With LAK on r2SCAN geometries, we obtain for an In atom (bonded to 5 O; to 6 O without the defect; 2.46 Å from the defect) at an O vacancy holding one H (charge +1; as H on metal; the missing O was bonded to 2 In, 1 Ga and 1 Zn; nearest metals Ga at 1.8 Å, Zn at 2.1 Å, In at 2.2 Å, In at 2.5 Å and In at 3.4 Å) in amorphous In-Ga-Zn-O (In:Ga:Zn = 3:2:1) (remark: such values missed their lab check, which had only other elements; a learned potential made the glass) a quadrupole coupling constant C_Q of ¹¹⁵In of -222 MHz.

Calculations on an In atom (bonded to 6 O; 3.92 Å from the defect) at an O vacancy holding one H (charge +1; as H on metal; the missing O was bonded to 2 In, 1 Ga and 1 Zn; nearest metals Ga at 1.9 Å, In at 2.3 Å, Zn at 2.5 Å, In at 2.7 Å and In at 3.9 Å) in amorphous In-Ga-Zn-O (In:Ga:Zn = 4:1:1) with HSE06 on r2SCAN geometries (remark: such values missed their lab check, which had only other elements; a learned potential made the glass) yield a quadrupole coupling constant C_Q of ¹¹⁵In of -89 MHz.

With HSE06 on r2SCAN geometries, we obtain for an In atom (bonded to 6 O; to 5 O without the defect; 3.46 Å from the defect) at interstitial H (charge -1; as H on metal; nearest metals Zn at 1.6 Å, Zn at 2.4 Å, In at 2.7 Å, In at 3.3 Å and In at 3.4 Å) in amorphous In-Zn oxide (In:Zn = 2:1) (remark: such values missed their lab check, which had only other elements; a learned potential made the glass; usually not the lowest form at this charge) a quadrupole coupling constant C_Q of ¹¹⁵In of -216 MHz.

With r2SCAN, we obtain for an In atom (bonded to 5 O and 1 H; to 6 O without the defect; 2.00 Å from the defect) at an O vacancy with one H 2.6 Å away (charge -1; as H on metal; the missing O was bonded to 3 In and 1 Ga; the metals nearest to the vacant site are In at 1.7 Å, Ga at 2.2 Å, In at 2.2 Å, Ga at 2.5 Å and Ga at 3.5 Å) in a-InGaO (In:Ga = 2:1) (remark: such values missed their lab check, which had only other elements; a learned potential made the glass; metals trap two of the electrons, and in HSE06 such forms are almost never as stable as charge +1) a quadrupole coupling constant C_Q of ¹¹⁵In of 259 MHz and a η (EFG) of 0.22.